amorphous oxide with a metal composition of In:Ga:Zn = 1:4:1, O atom (bonded to 4 Ga at 1.89 to 2.20 Å), defect-free, quenched sample 7 | LAK on r²SCAN geometries (remark: such values missed their lab check; a learned potential made the glass) | ¹⁷O quadrupolar coupling constant C_Q: -3.27 MHz
In-Zn-O in the amorphous phase (In:Zn at. ratio 2:1), O atom (bonded to 3 In and 1 Zn; 3.55 Å from the defect) at interstitial H (charge -1; as H on metal; nearest metals Zn at 1.6 Å, Zn at 2.4 Å, In at 2.7 Å, In at 3.3 Å and In at 3.4 Å) | HSE06 on r²SCAN geometries (remark: such values missed their lab check; a learned potential made the glass; usually not the lowest form at this charge; the sign means little, as η is near 1) | ¹⁷O quadrupolar coupling constant C_Q: -1.54 MHz
Ga-Zn-O in the amorphous phase (Ga:Zn at. ratio 1:2), O atom (bonded to 1 Ga and 2 Zn at 1.79 to 1.96 Å) (the higher in coupling of 2 such), defect-free, quenched sample 6 | r²SCAN with semicore states (remark: such values missed their lab check; a learned potential made the glass) | ¹⁷O quadrupolar coupling constant C_Q: 5.01 MHz
In-Ga-O in the amorphous phase (In:Ga at. ratio 1:1), O atom (bonded to 2 In and 1 Ga at 1.91 to 2.12 Å) (the lower in coupling of 2 such), defect-free, quenched sample 8 | r²SCAN with semicore states (remark: such values missed their lab check; a learned potential made the glass) | ¹⁷O quadrupolar coupling constant C_Q: 3.80 MHz
amorphous oxide with a metal composition of In:Ga:Zn = 1:2:1, O atom (bonded to 1 In and 3 Ga at 1.93 to 2.26 Å), defect-free, quenched sample 6 | LAK on r²SCAN geometries (remark: such values missed their lab check; a learned potential made the glass) | ¹⁷O quadrupolar coupling constant C_Q: 2.07 MHz
In-Zn-O in the amorphous phase (In:Zn at. ratio 5:1), O atom (bonded to 3 In; 3.81 Å from the defect) at two interstitial H from a split H2 (charge 0; as one H on metal and a hydroxyl; the metals nearest to either H are In at 1.8 Å, Zn at 2.3 Å, Zn at 2.4 Å, In at 2.8 Å and In at 2.8 Å) | LAK on r²SCAN geometries (remark: such values missed their lab check; a learned potential made the glass) | ¹⁷O quadrupolar coupling constant C_Q: 5.03 MHz
amorphous In-Ga oxide (In:Ga = 1:5), O atom (bonded to 2 In and 1 Ga; 3.56 Å from the defect) at an O vacancy holding one H (charge +1; as H on metal; the missing O was bonded to 1 In and 2 Ga; nearest metals Ga at 1.6 Å, Ga at 2.0 Å, In at 2.5 Å, Ga at 3.3 Å and Ga at 3.6 Å) | LAK on r²SCAN geometries (remark: such values missed their lab check; a learned potential made the glass) | ¹⁷O quadrupolar coupling constant C_Q: 5.81 MHz
non-crystalline Ga2O3, O atom (bonded to 3 Ga; 2.77 Å from the defect) (the higher in coupling of 2 such) at interstitial H (charge -1; as H on metal; nearest metals Ga at 1.6 Å, Ga at 2.5 Å, Ga at 3.0 Å, Ga at 3.2 Å and Ga at 3.3 Å) | LAK on r²SCAN geometries (remark: such values missed their lab check; a learned potential made the glass; usually not the lowest form at this charge; includes a lasting rearrangement of the glass) | ¹⁷O quadrupolar coupling constant C_Q: 6.13 MHz
amorphous oxide with a metal composition of In:Ga:Zn = 3:1:1, O atom (bonded to 3 In and 1 Zn at 1.97 to 2.24 Å), defect-free, quenched sample 8 | LAK on r²SCAN geometries (remark: such values missed their lab check; a learned potential made the glass) | ¹⁷O quadrupolar coupling constant C_Q: -1.58 MHz
amorphous In-Ga oxide (In:Ga = 3:1), O atom (bonded to 2 In and 1 Ga at 1.90 to 2.10 Å), defect-free, quenched sample 6 | r²SCAN with semicore states (remark: such values missed their lab check; a learned potential made the glass) | ¹⁷O quadrupolar coupling constant C_Q: 5.29 MHz
amorphous In-Ga-Zn oxide (In:Ga:Zn = 3:2:1), O atom (bonded to 3 Ga at 1.86 to 1.87 Å), defect-free, quenched sample 5 | LAK on r²SCAN geometries (remark: such values missed their lab check; a learned potential made the glass) | ¹⁷O quadrupolar coupling constant C_Q: 5.27 MHz
Ga-Zn-O in the amorphous phase (Ga:Zn at. ratio 1:1), O atom (bonded to 3 Ga; 2.60 Å from the defect) at interstitial H (charge -1; as H on metal; nearest metals Zn at 1.6 Å, Zn at 1.7 Å, Ga at 3.2 Å, Ga at 3.2 Å and Ga at 3.5 Å) | r2SCAN meta-GGA (remark: such values missed their lab check; a learned potential made the glass; usually not the lowest form at this charge; includes a lasting rearrangement of the glass) | ¹⁷O quadrupolar coupling constant C_Q: 6.16 MHz | EFG asymmetry parameter η: 0.33
Ga-Zn-O in the amorphous phase (Ga:Zn at. ratio 1:5), O atom (neighbours Ga at 1.84 Å (which has 4 O), Zn at 1.98 Å (4 O), Zn at 2.06 Å (4 O), Zn at 2.09 Å (4 O); 3.83 Å from the defect) at interstitial H (charge -1; as H on metal; nearest metals Zn at 1.6 Å, Zn at 1.7 Å, Ga at 3.3 Å, Zn at 3.4 Å and Zn at 3.5 Å) | LAK on r²SCAN geometries (remark: such values missed their lab check; a learned potential made the glass; usually not the lowest form at this charge; includes a lasting rearrangement of the glass) | ¹⁷O quadrupolar coupling constant C_Q: -2.68 MHz | EFG asymmetry parameter η: 0.52
amorphous In-Ga oxide (In:Ga = 2:1), O atom (bonded to 3 In and 1 Ga; 3.39 Å from the defect) at an O vacancy holding one H (charge +1; as H on metal; the missing O was bonded to 1 In and 2 Ga; nearest metals In at 1.6 Å, Ga at 1.9 Å, Ga at 3.2 Å, In at 3.2 Å and Ga at 3.3 Å) | LAK on r²SCAN geometries (remark: such values missed their lab check; a learned potential made the glass; includes a lasting rearrangement of the glass) | ¹⁷O quadrupolar coupling constant C_Q: 2.06 MHz
amorphous oxide with a metal composition of In:Ga:Zn = 2:1:3, O atom (bonded to 2 In and 2 Zn; 3.07 Å from the defect) at an O vacancy (charge 0; the missing O was bonded to 1 Ga and 3 Zn; nearest metals Ga at 1.6 Å, Zn at 1.7 Å, Zn at 1.9 Å, Zn at 2.4 Å and Zn at 3.4 Å) | LAK on r²SCAN geometries (remark: such values missed their lab check; a learned potential made the glass) | ¹⁷O quadrupolar coupling constant C_Q: 2.31 MHz
amorphous Ga-Zn oxide (Ga:Zn = 5:1), O atom (bonded to 2 Ga and 1 Zn; 3.55 Å from the defect) at an O vacancy holding one H (charge -1; as H on metal; the missing O was bonded to 3 Ga; nearest metals Ga at 1.5 Å, Ga at 1.5 Å, Ga at 1.8 Å, Ga at 3.3 Å and Ga at 3.5 Å) | r2SCAN meta-GGA (remark: such values missed their lab check; a learned potential made the glass; metals trap two of the electrons) | ¹⁷O quadrupolar coupling constant C_Q: 6.23 MHz | EFG asymmetry parameter η: 0.06